First-principles data

gas-phase dissociative ionization e⁻ + NbF4(OiPr) → NbF3(OiPr) + F⁺ + 2 e⁻ / PBE0-D3(BJ)//ωB97X-D3(BJ) (remark: not checked against measurements) / thermodynamic threshold energy at 0 K: 22.70 eV
diffusion of subsurface Cl toward the Si/Ti-terminated Ti$_5$Si$_3$(0001) surface, 2.1 Cl atoms/nm², from the lowest-energy site at a depth of 2.15–4.3 Å to the lowest-energy site within 2.15 Å below the surface / RPBE + harmonic transition-state theory on rescaled rev-vdW-DF2 geometries and vibrations (remark: not checked against measurements) / log₁₀ rate constant (s⁻¹) at 200 °C: -19.8 / log₁₀ rate constant (s⁻¹) at 300 °C: -14.1 / log₁₀ rate constant (s⁻¹) at 400 °C: -10.1
SiIOCH(CH$_2$N(CH$_3$)$_2$)(CH$_3$) adsorbed on Ni/Si-terminated NiSi(010) (axes b < a < c) / rev-vdW-DF2 (remark: this method missed its lab check; some starts fell apart, so it may be short-lived) / formation energy (against CH4(g), NH3(g), H2O(g), SiH4(g), HI(g) and H2(g)): 0.73 eV
amorphous HfO2 between TiN(001) electrodes, O atom (bonded to 3 Hf at 1.99 to 2.19 Å; 2.2 Å from the defect's centre; 3.6 Å into the amorphous HfO2 from the electrode's outer plane) at interstitial F (1.7 Å into the amorphous HfO2 from the electrode's outer plane) in a stack / PBEsol ΔSCF on r2SCAN geometries (remark: atoms' shifts narrowly missed their lab check; one small model of the interface; the stack has a lower, rebuilt form; includes a wider rearrangement of the stack; atoms move off their sites) / O 1s binding energy shift with respect to the same atom without the defect: -0.19 eV / initial-state component of the O 1s CLS vs. the same atom in the defect-free cell: -0.55 eV / final-state (screening) contribution to the O 1s binding energy shift relative to the same atom in the defect-free structure: 0.36 eV
Si (Fd-3m), Zr on Si's site at the perfect 60° dislocation, Burgers vector 1/2⟨110⟩, line along ⟨110⟩, glide plane (111), core structure: glide set, with a 5/7 ring and its core atoms paired along the line, one defect per 15.4 Å of line / HSE06 on r2SCAN geometries (remark: the same calculation in r2SCAN missed its lab check) / dislocation binding energy of the defect with charge 0, positive if attractive: 1.69 eV
amorphous Ga-Zn oxide (Ga:Zn = 1:2), Zn atom (bonded to 4 O; 2.46 Å from the defect) at interstitial H (charge -1; as a hydroxyl; nearest metals Zn at 2.2 Å, Zn at 2.4 Å, Zn at 2.5 Å, Zn at 2.6 Å and Zn at 2.7 Å) / r²SCAN (remark: not checked against measurements; a learned potential made the glass; metals trap two of the electrons, and in HSE06 such forms are almost never as stable as charge +1; includes a lasting rearrangement of the glass; without the cell's charged background, about 0.2 eV higher per unit of positive charge; with the core hole its sign may differ) / initial-state ΔBE(Zn 1s) vs. the Zn mean in the defect-free film: -0.15 eV / defect-induced initial-state shift in the Zn 1s binding energy of the same atom: -0.13 eV
B4 ZnO, $\mathrm{Rh_{Zn}}$ defect, charge +2, spin 1/2, about Cs symmetry, nucleus: Zn with 4 O at 1.94 to 2.00 Å, 3.4 Å from the atom with the most spin, mean of 2 alike / DD-PBE0 on HSE06 geometries (remark: the isotropic part lacks core polarization) / isotropic hyperfine coupling constant of ⁶⁷Zn: 3.25 MHz / ⁶⁷Zn dipolar hyperfine coupling T (A∥ = a$_{iso}$ + 2T): 1.38 MHz
Cd single atom + V_Se(top) in free-standing InSe monolayer / RPBE on r2SCAN+rVV10 geometries (remark: the same calculation in r2SCAN+rVV10 missed its lab check) / energy of the transition state for crossing the sheet, with the free atom as zero: 1.58 eV / E$_{TS}$ for penetration vs. adatom on the pristine sheet: 1.40 eV
α-Ge, $\mathrm{I_{Ge}}$ defect, charge state +1 / HSE06 (remark: rough, as its electronic state depends on the k-points) / interatomic separation r(I-Ge) for the 4 Ge atoms closest to I: 2.86 Å
α-Al2O3 (R-3c), F on O's site next to La on Al's site, charge 0, spin 1/2, about C1 symmetry, nucleus: La with 9 O at 2.15 to 3.05 Å and 1 F at 2.22 Å, part of the defect, 3.09 Å from the atom with the most spin / DD-PBE0 on HSE06 geometries (remark: this charge is never the stable one; the isotropic part lacks core polarization) / isotropic HFCC for lanthanum-139: 361 MHz / b(¹³⁹La) (A∥ = a$_{iso}$ + 2b): 38.3 MHz
In-Ga-Zn oxide (amorphous, 4:1:1 metal atomic ratio), O atom (bonded to 3 In and 1 Zn; 2.73 Å from the defect) at an O vacancy holding two H (charge +2; as one H on metal and a hydroxyl; the missing O was bonded to 3 In; nearest metals In at 2.1 Å, In at 2.1 Å, In at 2.2 Å, In at 3.0 Å and In at 3.5 Å) / HSE06 on r2SCAN geometries (remark: such values missed their lab check; a learned potential made the glass; the structure isn't a minimum in HSE06) / electric quadrupole coupling constant C_Q of the O-17 nucleus: -1.65 MHz
a 4-atom W cluster on bare GaN(10-10), lowest form found, unreacted with the surface / rev-vdW-DF2 (remark: the same calculation in r2SCAN+rVV10 missed its lab check; the intact adatom is only metastable; rests on an intact structure that is metastable against reacting with the surface; the flat form isn't level) / island binding energy per atom with respect to well-separated adatoms (> 0 if bound): 1.09 eV / E$_{detach}$ (one atom to an isolated adatom): 1.83 eV
reaction IrF* → Ir* + F* on Si-terminated IrSi(011) (axes b < a < c) precovered with 5.1 F per nm², surface cell area 1.57 nm² / harmonic transition-state theory on RPBE//rev-vdW-DF2 (remark: the surface itself rearranges) / log10(k$_f$/s⁻¹) at 200 °C: 5.8 / log10(k$_f$/s⁻¹) at 300 °C: 6.9 / log10(k$_f$/s⁻¹) at 400 °C: 7.7
monoclinic ZrO$_2$, $\mathrm{Cl_{O}}$–$\mathrm{Ga_{Zr}}$ center, charge -1, spin 1/2, on the O site with 3 Zr at a mean 2.09 Å, about C1 symmetry, nucleus: Zr with 6 O at 2.12 to 2.29 Å and 1 Cl at 2.51 Å, with the most spin / r2SCAN on HSE06 geometries (remark: this charge is never the stable one) / local spin population from Voronoi analysis: 0.322 electrons
acetylacetone (enol) adsorbed on fluorinated bixbyite In2O3(111), with 10.1 F per nm², molecular adsorption, coverage 0.56 nm⁻² / r2SCAN+rVV10 (remark: one of several forms of this termination) / substrate deformation energy E$_{def}$,sub: 0.66 eV / deformation energy of the adsorbate: 0.14 eV / interaction energy of the strained adsorbate and surface in the distortion/interaction analysis: -2.31 eV / E$_c$^nl contribution to E$_{ads}$: -0.44 eV
Si$_{40}$O$_{70}$ model of amorphous SiOₓ with x = 1.75, one triplet O2 molecule, at one cell's bottleneck, in a ring of 7 Si and 6 O atoms, centred 2.34 Å from the nearest atom of the undisturbed glass, closest contact O to O 2.63 Å / r2SCAN+rVV10 (remark: the glass is a bond-switching model; the search can miss sites where the gas takes an electron or reacts) / hop length: 4.9 Å / largest net host-atom displacement for the hop across the barrier: 0.1 Å / migration energy E$_m$ for that individual jump from its shallower side, computed with coarser settings: 0.41 eV / single-hop migration barrier from the deeper site (coarser settings): 0.43 eV
amorphous oxide of In and Ga in the atomic ratio 1:5, O atom (neighbours Ga at 1.81 Å (which has 4 O), Ga at 1.89 Å (5 O), Ga at 2.00 Å (4 O); 2.4 Å from the defect) at an O vacancy with one H 4.1 Å away (charge +1; as H on metal; the missing O was bonded to 3 Ga; the metals nearest to the vacant site are Ga at 2.2 Å, Ga at 2.6 Å, Ga at 2.9 Å, Ga at 3.1 Å and Ga at 3.1 Å) / HSE06 ΔSCF on r2SCAN geometries (remark: not checked against measurements; a learned potential made the glass; without the cell's charged background, about 0.2 eV higher per unit of positive charge) / XPS chemical shift ΔE$_b$ of the O 1s level relative to its mean in the defect-free film: -0.23 eV
reaction Mo((CH3)3CN)2(N(CH3)2)2(g) + 2 SiH2Cl2(g) → MoSi2(s) + 2 CH3C(CH2)CH3(g) + 2 CH3NCH2(g) + 2 H2(g) + N2(g) + 4 HCl(g) / optB88-vdW//rev-vdW-DF2 (remark: this method missed its lab check, putting depositions too far uphill) / ΔE$_{rxn}$ (electronic): 5.97 eV / free energy change of the reaction at 200 °C, 1 bar of each gas: -0.14 eV / free energy change of the reaction at 300 °C, 1 bar of each gas: -1.24 eV / free energy change of the reaction at 400 °C, 1 bar of each gas: -2.35 eV
amorphous oxide of In and Zn in the atomic ratio 1:2, O atom (bonded to 2 In and 2 Zn; 2.59 Å from the defect) at interstitial H (charge +1; as a hydroxyl; nearest metals Zn at 2.3 Å, In at 2.7 Å, Zn at 2.8 Å, In at 2.9 Å and Zn at 3.0 Å) / HSE06 on r2SCAN geometries (remark: such values missed their lab check; a learned potential made the glass; includes a lasting rearrangement of the glass) / electric quadrupole coupling constant C_Q of the O-17 nucleus: -1.55 MHz
orthorhombic PbZrO$_3$, $\mathrm{Au_{Pb}}$ defect, 4h Wyckoff site, 8 O neighbours, mean distance 2.73 Å / DD-RSH-CAM (remark: this charge state isn't settled) / shortest Au–Zr bond length, q = -3: 3.02 Å / Au dopant offset from the lattice site at q = -3: 0.86 Å
HfO$_2$:(Y,V) in the polar Pca2₁ phase, on 3.12% and 3.12% of cation sites respectively, zero stress, one Hf$_{30}$YVO$_{64}$ special quasirandom structure (SQS) / r²SCAN (remark: not checked against measurements) / Hill average of the bulk modulus, K$_H$: 192 GPa / modulus of rigidity (Hill average): 105 GPa
OH-terminated amorphous SiO$_2$ (4.1 OH nm⁻²), band of the Si-O stretch of OH bonded to Si (the lower in wavenumber of 2 such; one mode per cell) at the reacting site after the step O-H* + O-Hf(OH)3* → (O)2Hf(OH)2* + H2O (earlier: HfCl4 binds at O-H and loses Cl as HCl, then H2O replaces the grafted group's Cl with OH, releasing HCl (three times)), cell area 1.5 nm² / rev-vdW-DF2 (remark: such values missed their lab check in r2SCAN+rVV10; one small patch, and a learned potential made the glass; the product may have lower forms) / ν̃_harm: 979 cm⁻¹
acidic Si-O hydrolysis of Si(OH)$_3$-OSn(OH)$_3$ (Sn silicate cluster) with H$_3$O⁺(aq), 3 additional explicit H₂O, etchant at 1 mol L⁻¹, alternative pathway (associative) rather than the lowest found / r2SCAN-D4/SMD//B3LYP-D4 (remark: this method missed its lab check; the metal has fewer neighbors than in many solids, so may react far more easily than its film; the metal may hold too few waters; forms with a further bridge, which can be much lower, were left out) / Gibbs free energy barrier at 25 °C (largest rise from the reactants or any preceding minimum): 59.7 kJ/mol
bixbyite-phase Y$_2$O$_3$(111) after hydroxylation, with 3.1 OH/nm² in bridging positions, surface Y atom (bonded to 6 O, and to Cl of the adsorbate; 1.5 Å below the adsorbate-free surface's top heavy atom; one of 4 alike) beside reacted HfCl4 (split into Cl3Hf (on O and Y) and Cl (on Y)), coverage = 0.52/nm2 / r2SCAN ΔSCF on r2SCAN+rVV10 geometries (remark: its lab check passed, but had no case like this; its calibration, in a metal, may not carry over; other products may be lower; less sure for a transition metal in a compound) / binding energy E$_b$ of the yttrium 3d5/2 level with respect to the vacuum level of the surface without adsorbates (calibrated to one measured line): 160.36 eV
Co (Fm-3m, #225), $\mathrm{C_{i}}$ defect, supercell with 108 lattice sites / r²SCAN / C magnetic moment: 0.15 μB
In-Ga-Zn oxide (amorphous, 2:1:2 metal atomic ratio), O atom (neighbours Zn at 1.96 Å (which has 5 O), Zn at 1.99 Å (5 O), In at 2.11 Å (6 O), In at 2.25 Å (6 O)), melt-quench model no. 7, without defects, 1 eV smearing, energy calibration from the experimental ZnO peak position / r2SCAN with half a core hole (remark: not checked against measurements; a learned potential made the glass) / absolute height of the 1st of 4 peaks in the oxygen K-edge absorption spectrum: 0.86 Mb / X-ray absorption cross-section σ at the 2nd of 4 O K-edge peaks: 0.99 Mb / O K-edge absorption cross section at the 3rd of 4 peaks: 1.00 Mb / maximum cross-section of the 4th of 4 peaks in the O K-edge absorption spectrum: 0.46 Mb
monoclinic HfO$_2$, $\mathrm{Ba_{Hf}}$–$\mathrm{W_{Hf}}$ center, charge 0, atom: Ba with 8 O at 2.37 to 3.26 Å, part of the defect / HSE06 ΔSCF on r2SCAN geometries (remark: such values missed their lab check, which had only other elements) / Ba 3d core-level binding energy shift relative to substitutional Ba on the Hf site in charge state -2: 0.69 eV
clean Ir(111), O atom (in CO; bonded to C) of the adsorbed product of the step W(CO)6 → W(CO)5* + CO*, coverage = 0.98/nm2 / PBEsol ΔSCF on r2SCAN+rVV10 geometries (remark: its lab check passed, but had no case like this; the product may have lower forms) / O 1s core-level binding energy (CLBE, Fermi-level reference, aligned to one measured peak): 532.10 eV
cleavage of the Ga–N bond by HF in water for the Ga(OH)F(H$_2$O)-NHGa(OH)$_2$(H$_2$O) cluster model of GaN, explicit solvation by 3 further H2O, 1 mol dm⁻³ etchant, mechanism in which the metal first coordinates the new ligand / PBE0-D3(BJ)/SMD//B3LYP-D4 (remark: this method missed its lab check; the metal has fewer neighbors than in many solids, so may react far more easily than its film; the metal may hold too few waters; ωB97M-V's barriers on metals are below measured ones; forms with a further bridge, which can be much lower, were left out) / Gibbs free energy barrier at 25 °C (largest rise from the reactants or any preceding minimum): 61.7 kJ/mol / log10 k (Eyring, per bond, k in s⁻¹, 25 °C, 1 M etchant): 2.0
Ru(CO)* on RuAl(100) (Al-terminated) with 16.7 O per nm² pre-adsorbed, surface cell area 1.07 nm² / rev-vdW-DF2 (remark: this method missed its lab check on clean surfaces; the surface itself rearranges; the layer rearranges into a lower form than its reference; the layer has a lower arrangement that the search missed) / E$_f$ (vs. Ru(s), CH$_4$(g), H$_2$O(g), H$_2$(g)): 3.04 eV
clean c-TaN(100) with a distorted structure, Si atom (in ClSi; bonded to Cl, and to 2 N of the surface) of reacted SiCl2 (split into ClSi (on N and Ta) and Cl (on Ta)), coverage = 0.65/nm2 / PBEsol ΔSCF on r2SCAN+rVV10 geometries (remark: its lab check passed, but had no case like this; the thin slab distorts; the surface is metastable, as it has a lower form; includes a rearrangement of the slab; the slab is probably too thin, so it may be 0.4 eV off; other products may be lower) / Si 2p3/2 core-level binding energy (CLBE, Fermi-level reference, aligned to one measured peak): 100.54 eV
amorphous oxide of In and Zn in the atomic ratio 5:1, Zn atom (bonded to 3 O; to 4 O without the defect; 1.59 Å from the defect) (the lower in coupling of 2 such) at an O vacancy (charge 0; the missing O was bonded to 1 In and 2 Zn; nearest metals Zn at 1.6 Å, Zn at 1.6 Å, In at 1.8 Å, In at 3.1 Å and In at 3.6 Å) / LAK on r2SCAN geometries (remark: such values missed their lab check; a learned potential made the glass) / ⁶⁷Zn NQCC (C_Q): -15.7 MHz